MACE-MPA-0 (machine-learned potential) predicts that AlCu2InO4 [P-3m1] has a shear modulus (Hill average) of 42.74 GPa, a Young's modulus (Hill average) of 115.6 GPa, an elastic constant C11 of 172.8 GPa, an elastic constant C12 of 81.48 GPa, an elastic constant C13 of 87.90 GPa and an elastic constant C33 of 378.4 GPa.